Computed values

ScTi3C4 (space group Cmmm) | GGA-PBE (remark: doubtful: it includes the strain energy of another functional's geometry) | enthalpy of formation: -0.74 eV atom⁻¹
γ-titanium monoaluminide (space group P4/mmm, tetragonal), with the lattice vectors of TiGa | PET-OMAD-S (machine-learned potential) | Voigt–Reuss–Hill shear modulus: 64.38 GPa | Young's modulus (Voigt–Reuss–Hill average): 165.1 GPa | second-order elastic constant C11: 190.6 GPa | second-order elastic constant C12: 72.06 GPa | second-order elastic constant C13: 111.1 GPa | second-order elastic constant C33: 167.8 GPa [measured: unstrained TiAl (L1_0, P4/mmm): Young's modulus = 173 GPa (298 K); unstrained TiAl (γ, P4/mmm): shear modulus = 70.1 GPa]